Sc2AuC (space group P63/mmc) by DFT (r2SCAN) => unscreened plasma energy of free electrons 2.95 eV, least unscreened plasma energy over polarisations 1.64 eV, lowest plasmon 1.24 eV, width of clear window above plasmon 0.00 eV, sunlight absorbed by an opaque piece 51 %, daylight through a 10 nm film 18 %
half-Heusler HfCoSb (space group F-43m) by DFT (r2SCAN) => electrons per atom (filled shells, Sb 5p) 3.6, band centre from the valence band top (filled shells, Sb 5p) -3.45 eV